PBEsol on HSE06 geometries predicts that the antimony–vacancy pair (E center) in diamond cubic silicon [Fd-3m] (charge 0, spin 1/2, about Cs symmetry, nucleus: Si with 3 Si at 2.34 to 2.35 Å, with the most spin) (remark: the ground state is unsure) has a net spin on the atom (in its Voronoi cell) of 0.386 electrons.

PBEsol on HSE06 geometries gives a defect pair of a tin dopant on a silicon site and an interstitial fluorine atom in alpha-quartz silica [P3221] (charge 0, spin 1/2, about C1 symmetry, nucleus: Si with 4 O at 1.59 to 1.68 Å, 1.68 Å from the atom with the most spin) (remark: HSE06, which gave the structure, may spread the hole too far) a net spin on the atom (in its Voronoi cell) of -0.001 electrons.

r²SCAN on HSE06 geometries predicts that interstitial Fe in 4H-SiC [P63mc] (4H polytype, charge +1, spin 3/2, about C3v symmetry, nucleus: Fe with 6 C at 2.08 to 2.37 Å and 6 Si at 2.15 to 2.48 Å, part of the defect and with the most spin) has a net spin on the atom (in its Voronoi cell) of 2.482 electrons.

DD-PBE0 on HSE06 geometries predicts that a defect pair of a carbon dopant on a nitrogen site and an interstitial oxygen atom in β-silicon nitride (charge +2, spin 1/2, on the N site with 3 Si at a mean 1.73 Å, about C1 symmetry, nucleus: Si with 4 N at 1.71 to 1.94 Å, 2.79 Å from the atom with the most spin) has a net spin on the atom (in its Voronoi cell) of 0.025 electrons.

PBEsol on HSE06 geometries gives a carbon dopant on an oxygen site in baddeleyite-type hafnium oxide (charge +3, spin 1/2, on the O site with 3 Hf at a mean 2.08 Å, about C1 symmetry, nucleus: Hf with 6 O at 2.02 to 2.28 Å and 1 C at 2.45 Å, 2.45 Å from the atom with the most spin) a net spin on the atom (in its Voronoi cell) of 0.056 electrons.